Calculated properties

| Crystal | Case | Theory | Isotropic ¹³C hyperfine coupling a [MHz] | Axial ¹³C hyperfine coupling b (A∥ = a + 2b) [MHz] | Net spin on the atom (in its Voronoi cell) [electrons] | Net s spin on the atom (in its PAW sphere) [electrons] | Net p spin on the atom (in its PAW sphere) [electrons] |
|---|---|---|---|---|---|---|---|
| cubic diamond (C) | substitutional vanadium, charge -1, spin 1, about Td symmetry, nucleus: C with 4 C at 1.49 to 1.56 Å, 2.57 Å from the atom with the most spin, mean of 12 alike | HSE06 | 17.6 | 1.38 | 0.017 | 0.005 | 0.008 |